Simulation summary

Q: What does r2SCAN+SOC give for CsMgAuTe2 (cesium magnesium gold telluride) (space group Cmme)?
A: The mean electron effective mass is 0.39 electron masses.

Task: estimate the LDA result for HfMoSi (hafnium molybdenum silicide) (space group Ima2).
Answer: density of states within about 0.2 eV of the Fermi level 0.576 states/eV per atom

Task: estimate the LDA result for HfMoN2 (hafnium molybdenum nitride) (space group P-6).
Answer: density of states within about 0.4 eV of the Fermi level 0.208 states/eV per atom

Q: What does PBEsol give for MgHg2S3 (magnesium mercury sulfide) (space group Cmc2_1)?
A: The volume is 24.3 Å³ per atom.

Q: What does PBEsol give for CsKO2 (cesium potassium oxide) (space group C2/c)?
A: The volume is 22.1 Å³ per atom.

Q: What does LDA give for V2CGa (space group R-3m)?
A: The formation energy is -0.53 eV per atom.

Task: estimate the PBEsol result for InAl2NP2 (space group Imm2).
Answer: shear modulus (Hill average) 49.17 GPa, Young's modulus (Hill average) 126.8 GPa, Poisson's ratio (Hill average) 0.289, Vickers hardness (empirical estimate) 7.424 GPa and longitudinal speed of sound in a polycrystal 6.661 km/s

Task: estimate the BEEF-vdW result for SnGe3Si6 (space group Imm2) (-1.5% biaxial strain parallel to (100)) (remark: doubtful: differences from other cells or methods may come from unequal k-meshes, smearings or other settings).
Answer: lowest optical phonon at the zone centre (negative if imaginary) 45.06 cm⁻¹

Task: estimate the r2SCANh result for ScAuSe2 (scandium gold selenide) (space group R-3m).
Answer: theoretical smallest direct gap 2.429 eV

Q: What does OFR2 give for La3SnO (space group Pm-3m)?
A: The volume is 25.1 Å³ per atom.

Q: What does SCAN0 give for InAl3AsSb3 (space group Pm)?
A: The theoretical band gap is 1.66 eV.

Q: What does PET-OMat-S (machine-learned potential) give for GaAl2P2Sb (space group I-4m2) (remark: without LO-TO splitting)?
A: The highest zone-center phonon frequency is 393 cm⁻¹.

Q: What does HSE12s give for TiAs (titanium arsenide) (space group P-6m2) (-3% biaxial strain parallel to (0001))?
A: The volume is 16.5 Å³ per atom.

Q: What does PBEsol give for Ga2AlAs3 (space group P3m1) (+2.4% biaxial strain in the (0001) plane)?
A: The lowest optical phonon at the zone centre (negative if imaginary) is 37.85 cm⁻¹.

Q: What does r2SCAN give for Hg3SSeTe (space group Imm2) (remark: without LO-TO splitting)?
A: The highest zone-center phonon frequency is 216 cm⁻¹.

Task: estimate the SevenNet-0+D3(BJ) (machine-learned potential) result for Hf2SnS4Se2 (space group Cm).
Answer: bulk modulus 40 GPa

Q: What does PET-MAD-S 1.6 (machine-learned potential) give for the Ba-Cu-In compound BaCu3In (space group I4mm) (same cell size and shape as BaAg3In)?
A: The lowest optical phonon at the zone centre (negative if imaginary) is -45.01 cm⁻¹.

Q: What does PET-OMat-S (machine-learned potential) give for BaHgS2 (barium mercury sulfide) (space group R-3m) (remark: without LO-TO splitting)?
A: The highest zone-center phonon frequency is 353 cm⁻¹.

Task: estimate the PBEsol result for the La-Zn-Ga compound La3Zn2Ga (space group P4/mmm).
Answer: formation energy -0.37 eV per atom

Task: estimate the PBEsol result for SrVNO2 (space group P4mm) (on the lattice of SrNbNO2).
Answer: highest zone-centre vibration of the computed cell 1004 cm⁻¹

Task: estimate the HSE06 result for Fe2GaB2 (iron gallium boride) (space group Cmmm).
Answer: density of states within about 0.2 eV of the Fermi level 0.182 states/eV per atom, spin polarisation near the Fermi level -39.07 % and largest spin moment on one atom 1.889 μB

Q: What does PBEsol give for the Nb-Ta-Ir compound Nb2TaIr (space group P4_2/mmc)?
A: The volume is 16.7 Å³ per atom.

Q: What does optB88-vdW give for CdAlSbSe (space group R3m)?
A: The mean electron effective mass is 0.07 electron masses.

Task: estimate the r2SCAN+rVV10 result for SrLaPd2Sb2 (strontium lanthanum palladium antimonide) (space group P-3m1).
Answer: density of states within about 0.2 eV of the Fermi level 0.293 states/eV per atom